First-principles data

Calculations on O substituting for Cl in MnCl2 (C2/m) (1 in 24) with r2SCAN+rVV10 yield a net spin moment of the cell of 1 μB and a largest spin moment on one atom of 4.445 μB.